## RbLaTiO$_{4}$ (I4mm), point defect N$_{O}$ (5-fold site), 1/20 substitution
DFT (PBEsol) results
lattice constant a: 3.689 Å
cell parameter along the c axis: 16.73 Å
average nearest-neighbor distance at the doped site: 1.836 Å
relative change in mean atomic volume: 0.357 %

## SnOS (P2$_{1}$3)
DFT (PBE) results
lattice constant a: 5.807 Å

## In2NAs (P-4m2)
DFT (PBEsol) results
lattice constant a: 3.901 Å
cell parameter along the c axis: 5.560 Å

## ZrTiSi4 (F222)
DFT (PBE) results
lattice constant a: 4.972 Å
cell parameter along the b axis: 8.512 Å
cell parameter along the c axis: 8.794 Å
mass per unit volume: 4.487 g/cm3
mean nearest-neighbour distance: 2.607 Å
closest atom–atom distance: 2.589 Å

## Ag2HgSiTe4 (I-42m)
DFT (r2SCAN) results
lattice constant a: 6.323 Å
cell parameter along the c axis: 12.65 Å
mass per unit volume: 6.271 g/cm3
mean nearest-neighbour distance: 2.643 Å
closest atom–atom distance: 2.542 Å

## PbSi$_{2}$C$_{3}$ (P6$_{3}$mc), point defect N$_{C}$ (next to 1 Si), 1/18 substitution
DFT (r2SCAN) results
lattice constant a: 3.263 Å
cell parameter along the c axis: 16.59 Å
average nearest-neighbor distance at the doped site: 1.717 Å
relative change in mean atomic volume: -0.062 %

## TaNbCN (R3m)
DFT (PBEsol) results
lattice constant a: 3.125 Å
cell parameter along the c axis: 15.35 Å
mass per unit volume: 11.51 g/cm3
mean nearest-neighbour distance: 2.178 Å
closest atom–atom distance: 2.152 Å

## W$_{4}$SSe$_{7}$ (Pm), point defect Bi$_{Se}$ (site 6 of 7), 7.14% Bi substitution
PBE+D3(BJ) results
lattice constant a: 5.665 Å
cell parameter along the b axis: 3.270 Å
cell parameter along the c axis: 12.95 Å
average distance from the dopant site to its 3 nearest neighbors: 2.871 Å
relative change in mean atomic volume: 2.107 %

## tetragonal lanthanum dicarbide
DFT (PBE) results
lattice constant a: 3.948 Å
cell parameter along the c axis: 6.574 Å
measured: a = 3.94, c = 6.572 Å (body-centred tetragonal)

## AgLiTa2O6 (R3)
DFT (PBE) results
lattice constant a: 5.420 Å
cell parameter along the c axis: 14.01 Å

## In$_{2}$AlAs$_{3}$ (Cm), point defect Pb$_{Al}$, 1/5 substitution
DFT (PBEsol) results
lattice constant a: 7.354 Å
cell parameter along the b axis: 12.76 Å
cell parameter along the c axis: 4.250 Å
average distance from the dopant site to its 4 nearest neighbors: 2.752 Å
relative change in mean atomic volume: 3.208 %

## HfTiO4 (Pc)
DFT (PBEsol) results
lattice constant a: 4.841 Å
cell parameter along the b axis: 5.268 Å
cell parameter along the c axis: 4.976 Å
mass per unit volume: 7.631 g/cm3
mean nearest-neighbour distance: 1.917 Å
β angle of the conventional unit cell: 95.20 degrees
measured: HfTiO4 (Pbcn): density = 7.21 g/cm³

## MgSiO$_{3}$ (magnesium metasilicate), thin (001)-oriented layer, thickness: approx. 7 Å
DFT (PBE) results
lattice constant a: 4.978 Å
cell parameter along the b axis: 6.976 Å
mean nearest-neighbour distance: 1.822 Å
vertical distance between the top and bottom atoms: 6.546 Å

## HfTiSi$_{2}$ (Cm)
DFT (PBEsol) results
lattice constant a: 13.33 Å
cell parameter along the b axis: 7.377 Å
cell parameter along the c axis: 5.099 Å
β angle of the conventional unit cell: 90.56 degrees

## Ta$_{5}$NbC$_{3}$N$_{3}$ (Imm2)
DFT (PBEsol) results
lattice constant a: 5.849 Å
cell parameter along the b axis: 9.058 Å
cell parameter along the c axis: 5.255 Å

## BiNbTe4 (Pmn21)
DFT (PBEsol) results
lattice constant a: 3.782 Å
cell parameter along the b axis: 7.529 Å
cell parameter along the c axis: 12.75 Å
mass per unit volume: 7.431 g/cm3
mean nearest-neighbour distance: 2.810 Å
closest atom–atom distance: 2.692 Å